formula; symmetry; system; theory; remark; result
diamond cubic Si; Fd-3m; Au on Si's site next to interstitial Na, charge +1, spin 1/2, about Cs symmetry, nucleus: Si with 3 Si at 2.33 to 2.36 Å and 1 Au at 2.42 Å, with the most spin, mean of 2 alike; DD-PBE0 on HSE06 geometries; the ground state is unsure; Voronoi spin population of the atom 0.158 electrons
diffusion of the pair of substitutional Mg and a vacancy on Ni sites along the (110) twin boundary in MnP-type NiSi; -; -; RPBE; "not checked against measurements; the defect's lowest form includes an antisite, and might come apart"; energy of the defect at the boundary minus that of the same defect in bulk NiSi -1.44 eV